{"formula": "α-Al2O3", "sg": "R-3c", "case": "As on Al's site, charge -2", "xc": "DFT (r2SCAN)", "remark": "such values missed their lab check, which had only other elements", "Al 2p binding energy shift relative to defect-free bulk in the initial-state approximation (single atom 2.7 Å from the defect centre) [eV]": -0.37, "initial-state Al 2p core-level binding energy shift relative to the pristine crystal, averaged over 2 atoms at 3.0 Å from the defect center (lower value of 2 inequivalent site types at that distance) [eV]": -0.78, "initial-state Al 2p core-level binding energy shift relative to the pristine crystal, averaged over 3 atoms at 3.0 Å from the defect center (higher value of 2 inequivalent site types at that distance) [eV]": -0.60, "Al 2p binding energy shift relative to defect-free bulk in the initial-state approximation (single atom 3.3 Å from the defect centre) [eV]": -1.29, "Al 2p binding energy shift relative to defect-free bulk in the initial-state approximation (single atom 4.1 Å from the defect centre) [eV]": -0.95}
{"formula": "hydrogenated amorphous silicon carbonitride (a-SiCN:H, 39 at.% H, Si36N22C28H54 cell)", "case": "reaction Si-H + H2S → Si-SH + H2 of one molecule with one Si-H bond, cleavage of one 1.49 Å bond chosen for a low-lying transition state, between an attacked Si bonded to 1 H, 2 N and 1 C and a leaving H bonded to 1 Si", "xc": "rev-vdW-DF2 on r²SCAN+rVV10 geometries", "remark": "barely checked against measurements; the glass is a bond-switching model; other bonds change too; probably about 0.2 eV too low, to judge by coupled cluster on molecules", "TS energy (relative to the isolated molecule and bare glass) [eV]": 1.25, "activation energy relative to the molecule's lowest-energy state next to the bond [eV]": 1.75}
{"formula": "pair of bare W(110) and, as its reference, amorphous SiO2 with 4.1 OH/nm²", "case": "initial uptake of Hf(NO3)4 after the inhibitor bis(dimethylamino)dimethylsilane (100 Pa; a full layer wherever it stays), 10 Pa precursor partial pressure", "xc": "transition-state theory on rev-vdW-DF2//r²SCAN+rVV10 (no better than guessing on published processes)", "remark": "this method missed its lab check on sticking probabilities; first steps on ideal surfaces, not a film's selectivity; one patch of a glass that a learned potential made; the slab has a lower form; this approach missed its lab check on selectivity; uptake on SiO2 is rough; uptake on W(110) may be too high", "log10 of the ratio of the uptake rate on W(110) to that on SiO2 at 150 °C": 14.0, "log10 of the ratio of the uptake rate on W(110) to that on SiO2 at 250 °C": 12.5}
{"formula": "Cl-terminated Si(111) (one Cl per top Si atom) with 2.6 Cl per nm² replaced by F", "case": "reaction Cl(surface) + HF(g) → F(surface) + HCl(g), surface area of 1.15 nm² per cell", "xc": "r²SCAN+rVV10", "remark": "this method missed its lab check on metals", "cumulative average reaction energy up to this coverage, starting from zero [eV]": -0.18, "average reaction energy from 0.9 per nm² to this coverage [eV]": -0.18}
{"formula": "CH3C* → CH2C* + H* on the Si-terminated (10-11) surface of hexagonal MoSi2", "xc": "RPBE//rev-vdW-DF2", "remark": "not checked against measurements", "ΔE_rxn (species adsorbed separately) [eV]": -0.04}
{"formula": "IrAl3", "sg": "#194", "case": "exchange of a host Al atom with a neighboring Al vacancy, Al initial site 2b, final site 4f, hop length 2.8 Å, Δr = (0.67, 0.33, -0.17) in direct coordinates", "xc": "PBEsol + a wind-force scattering model", "remark": "the same calculation in r2SCAN missed its lab check; the lattice has imaginary phonons in one or more functionals; its sign is often wrong in transition metals; the jump passes through an intermediate minimum", "electron-wind coefficient K = Z*_wind ρ for current along the jump (negative for a push along the electron flow) [uOhm cm]": -42}
{"formula": "reaction Ni(dmap)2* → Ni(CH3N(CH3)CH2C(CH3)O)(dmap)* + H* on Al/Ni-terminated NiAl(110)", "case": "dmap: 1-dimethylamino-2-propoxide", "xc": "harmonic transition-state theory on r²SCAN+rVV10//rev-vdW-DF2", "remark": "the same calculation in rev-vdW-DF2 missed its lab check on barriers", "log10 of the forward rate constant in s⁻¹ at 200 °C": 0.7, "log10 of the forward rate constant in s⁻¹ at 300 °C": 2.8, "log10 of the forward rate constant in s⁻¹ at 400 °C": 4.3, "300 °C reverse rate constant per site at unit coverages, log10(k/s⁻¹)": -1.0, "log10 of the reaction probability per incident gas molecule at 300 °C": 0.0}
{"formula": "diffusion of the Si vacancy along the coincidence interface of B20 CoSi(001) with Ti(0001)", "case": "surface cell ratio 6:15, misorientation 0°, Ti strain ε1 = 3.4%, ε2 = -0.5%", "xc": "DFT (r2SCAN)", "remark": "this method missed its lab check; an idealized interface; metastable, as the host can rebuild around the defect; the host has moments that may be an artifact; not relaxed in its magnetic state; may depend on the cell's width; the interface was relaxed in a higher electronic state", "energy barrier to migration along [100] [eV]": 1.24, "minimum migration barrier over directions, relative to the bulk value [eV]": 0.17, "migration barrier in the easiest direction minus the bulk's, plus the segregation energy [eV]": -0.39}
{"formula": "amorphous In-Ga oxide (In:Ga = 2:1)", "case": "In atom (bonded to 4 O; 3.22 Å from the defect) at an O vacancy holding one H (charge +1; as H on metal; the missing O was bonded to 3 In and 1 Ga; nearest metals In at 2.1 Å, Ga at 2.1 Å, In at 2.4 Å, In at 2.6 Å and In at 3.3 Å)", "xc": "HSE06 on r²SCAN geometries", "remark": "such values missed their lab check, which had only other elements; a learned potential made the glass", "¹¹⁵In quadrupolar coupling constant C_Q [MHz]": 117}
{"formula": "reaction Al(CH3CH(CH2)CH3)3I* + Cu* → Al(CH3CH(CH2)CH3)2I* + Cu(CH3CH(CH2)CH3)* on Al-terminated θ-CuAl2(001)", "xc": "RPBE//rev-vdW-DF2", "remark": "the surface itself rearranges; the saddle is only one stage's, and another may be higher; DFT didn't follow the whole path; the saddle is mainly another motion than the bond's breaking", "Ea relative to separately adsorbed reactants [eV]": 0.36}
{"formula": "the gas-phase oxidative addition Ru(C2H5)Cp(CO) + HI → RuH(C2H5)CpI(CO)", "xc": "r²SCAN-D4//ωB97X-D3(BJ)", "remark": "the same calculation in ωB97M-V missed its lab check on transition metals' reaction enthalpies; a species has a lower, rearranged form", "ΔH_rxn at 298 K [kJ/mol]": -91.4}
{"formula": "O-site N dopant in amorphous InGaZnO (In/Ga/Zn = 1/1/2)", "case": "O site originally coordinated by two Zn (1.94, 2.00 Å), In (2.12 Å) and Ga (2.14 Å), EF at the CBM, referenced to ½N2 and ½O2", "xc": "HISS", "remark": "a learned potential made the glass; not checked against measurements, and a related check on crystals missed; a single hole may be bound too weakly; one site in one model", "formation energy at charge 0 [eV]": 4.89}
{"formula": "adsorbed Sb atom (Sb_ad) on free-standing monolayer 1T-ZrSe2", "xc": "r²SCAN+rVV10 with spin–orbit coupling", "remark": "depends on the cell's size; such values missed their lab check", "ε(1-/0) − Ev [eV]": 0.76, "Ec − ε(1-/0) [eV]": -0.07, "Fermi-level position of the 0/-1 charge-state transition, with the vacuum level as zero [eV]": -5.08}
{"formula": "third intermediate in the aqueous cleavage of the Si-N bond of Si(NH2)(OH)2-N(SiH3)2 (a cluster model of silicon nitride) by HF", "case": "3 further explicit waters, etchant at 1 mol/L, associative path; at this point: adduct", "xc": "B3LYP-D4/C-PCM", "Si–N(leaving group) distance [angstrom]": 2.143, "Si-F bond length (entering group) [angstrom]": 1.652, "entering group–reaction centre–leaving group bond angle [degrees]": 84}
{"formula": "amorphous SiO2 with 4.1 Si-CH3 per nm²", "case": "Hf atom (bonded to 4 O, and to O of the surface) of intact adsorbed Hf(OMe)4, coverage 0.69 per nm²", "xc": "HSE06 ΔSCF on r²SCAN+rVV10 geometries", "remark": "its lab check passed, but had no case like this; one small patch, and a learned potential made the glass; its calibration, in a metal, may not carry over; less sure for a transition metal in a compound", "Hf 4f7/2 BE (vs. E_vac of the adsorbate-free surface, one-point calibration to experiment) [eV]": 21.50}
{"formula": "amorphous In-Ga-Zn oxide (In:Ga:Zn = 1:3:6)", "case": "O atom (bonded to 1 Ga and 2 Zn at 1.80 to 1.88 Å), defect-free, quenched sample 3", "xc": "HSE06 on r²SCAN geometries", "remark": "such values missed their lab check; a learned potential made the glass", "C_Q(¹⁷O) [MHz]": 5.15}
{"formula": "initially bare Al(100), after adsorbing 18.9 F per nm²", "case": "1.27 nm² cell", "xc": "r²SCAN+rVV10", "remark": "a rebuilt layer, which a real surface needn't reach; from a provisional projection", "average F-Al ICOHP for added F bonded to 2 Al (at least one of them more than 0.6 Å above the F) [eV]": -4.93, "average ICOBI-derived bond order between added F and its bonded Al neighbors (2 in all, at least one more than 0.6 Å above it)": 0.36}
{"formula": "Sn-doped InGaZnO4 (R3m, 25% of Zn sites substituted, 3.1×10²¹ cm⁻³)", "case": "crystal with layered Ga/Zn ordering, ordered array of neutral dopants, undoped r2SCAN cell", "xc": "DFT (r2SCAN)", "remark": "not checked against measurements", "average relative lattice constant change expected on relaxing the supercell [%]": 1.318, "eigenstrain along the c axis [%]": 2.855, "lattice strain perpendicular to the c axis upon cell relaxation [%]": 0.549, "dopant-induced linear strain normalized to dopant density [Å^3]": 4.30, "theoretical ΔEg from dopant-induced strain only [eV]": -0.191}
{"formula": "C dangling-bond center (C occupying an outermost-layer Si site, three back bonds to C) near the interface in model 4 of SiO2 on the (0001) and (000-1) faces of 4H-SiC", "case": "0.9 Å into the 4H-SiC from interface 1, the Si face, (0001), of 4H-SiC against SiO2, total charge 0, reaction: among the atoms of C• + NH3, a step that breaks Si-N and forms C-N", "xc": "DFT (r2SCAN)", "remark": "one path at one site in one model; not checked against measurements", "energy change from the isolated neutral dangling bond and gaseous NH3 to the initial state [eV]": 0.25}
{"formula": "gas-phase protolysis MoH2Cp2 + HCl → MoH2CpCl + CpH", "xc": "ωB97X-D3(BJ)", "molar activation entropy from infinitely separated reactants along the singlet reaction path at 1 bar and 298 K [J/(mol K)]": -140.2, "ZPE correction to the singlet barrier height measured from the isolated reactants [kJ/mol]": 13.8}
{"formula": "gas-phase reaction Rh(iPr-amd)3 → Rh(iPr-amd)2 + iPr-amd", "case": "iPr-amd: N,N'-diisopropylacetamidinato", "xc": "PBE0-D3(BJ)", "shortest Rh-N separation between the reactant's central atom and its leaving ligand [angstrom]": 2.066, "longest rhodium-nitrogen distance to the departing ligand in the reactant [angstrom]": 2.078, "Σ(Wiberg-Mayer bond orders) to the leaving ligand": 0.89, "total Bader charge of the departing ligand in the reactant complex [e]": -0.40, "electronic dissociation energy to frozen fragments [kJ/mol]": 426}
{"formula": "amorphous In-Zn-O with In:Zn = 1:1", "case": "In atom (bonded to 5 O at 2.08 to 2.22 Å), sample 4, generated by quenching, no defect introduced", "xc": "LAK on r²SCAN geometries", "remark": "such values missed their lab check, which had only other elements; a learned potential made the glass", "¹¹⁵In quadrupolar coupling constant C_Q [MHz]": 354}
{"formula": "amorphous Ga2O3", "case": "O atom (bonded to 3 Ga at 1.86 to 2.00 Å), defect-free, quenched sample 1", "xc": "LAK on r²SCAN geometries", "remark": "such values missed their lab check; a learned potential made the glass", "C_Q(¹⁷O) [MHz]": 6.03}
{"formula": "S vacancy near the interface of amorphous HfO2 on single-layer MoS2", "case": "in monolayer MoS2, 1.5 Å from interface 2, coordinated by 3 Mo", "xc": "r²SCAN+rVV10", "remark": "one site in one model; a broken-symmetry spin state; the same calculation in HSE06 missed its lab check", "effective correlation energy U (negative for negative-U behavior), charge state -1 [eV]": 0.51}
{"formula": "reaction Ru(C6H6)(chd)(g) + Al(CH3)3(g) → RuAl(s) + chd(g) + 25/21 C6H6(g) + 3/14 H2(g) + 13/7 CH4(g)", "case": "chd: 1,3-cyclohexadiene", "xc": "CCSD(T) with measured sublimation enthalpies and rev-vdW-DF2's formation energy of the solid", "enthalpy of reaction at 298 K [eV]": -2.54}
{"formula": "lithium–vanadium neutral-atom pair in isolation", "case": "lowest-energy electronic solution found, vs. two non-interacting atoms", "xc": "scalar-relativistic Hartree-Fock", "remark": "not checked against measurements", "interatomic potential at 0.07 Å [eV]": 8786.6, "interatomic potential at 0.1 Å [eV]": 5203.9, "interatomic potential at 0.125 Å [eV]": 3673.2, "interatomic potential at 0.15 Å [eV]": 2728.4, "interatomic potential at 0.2 Å [eV]": 1644.9, "interatomic potential at 0.25 Å [eV]": 1052.8}
{"formula": "VSi2", "sg": "#180", "case": "native vanadium interstitial", "xc": "DFT (r2SCAN)", "remark": "not checked against measurements", "effective energy of formation of the defect at 300 °C, stoichiometric crystal [eV]": 5.71}
{"formula": "InGaZnO4 in the amorphous phase", "case": "O atom (bonded to 1 In and 2 Ga; 2.80 Å from the defect) at an O vacancy (charge 0; the missing O was bonded to 1 In, 1 Ga and 1 Zn; nearest metals Ga at 1.8 Å, In at 2.1 Å, Zn at 2.4 Å, Ga at 2.8 Å and Ga at 3.2 Å)", "xc": "HSE06 on r²SCAN geometries", "remark": "such values missed their lab check; a learned potential made the glass; it may ionize in a larger cell", "C_Q(¹⁷O) [MHz]": 6.09}
{"formula": "gaseous GeH3(CF3)⁻", "case": "doublet, anion of: (trifluoromethyl)germane", "xc": "ωB97X-D3(BJ)", "remark": "the ion is at best metastable", "Hirshfeld charge on Ge [e]": -0.12, "lowest Hirshfeld partial charge on any H atom [e]": -0.17, "max. Hirshfeld charge on one H atom [e]": -0.13, "q_Hirshfeld(CF3) [e]": -0.45, "Hirshfeld spin population on the Ge atom": 0.55, "minimum Hirshfeld spin population on any H atom": 0.00}
{"formula": "cyclo[CH2CHCHCHCHCH](ads) on Ir(211)", "xc": "rev-vdW-DF2", "remark": "this method missed its lab check", "formation energy relative to CH4(g) and H2(g) [eV]": 3.39}
{"formula": "rock-salt MgO supercell with 2 of its 16 Mg atoms replaced by Be", "case": "one quasi-random cell, (111) film at -2% biaxial strain, space group P1, pseudocubic axes a ≤ b ≤ c, single domain at 0 K and fixed strain", "xc": "DFT (LDA)", "remark": "not checked against measurements; r2SCAN+rVV10 misses the rise in permittivity seen in real (Be,Mg)O films", "effective dielectric constant perpendicular to the film plane over a ±1 MV/cm field range": 9.55, "out-of-plane ΔP at 1 MV/cm [μC cm⁻²]": 0.76, "ESD (1 MV/cm, field normal to film) [J/cm³]": 0.38}
{"formula": "wurtzite AlN", "sg": "#186", "case": "O interstitial (O_i), charge -1, spin 1/2, about Cs symmetry, nucleus: Al with 5 N at 1.92 to 2.05 Å, 2.05 Å from the atom with the most spin", "xc": "hybrid DFT (HSE06)", "remark": "this charge is never the stable one; the isotropic part lacks core polarization", "smallest-magnitude principal component of A(²⁷Al) [MHz]": -6.96, "intermediate-magnitude principal value of the ²⁷Al hyperfine tensor [MHz]": -22.0, "largest-magnitude principal value of the ²⁷Al hyperfine tensor [MHz]": -22.5}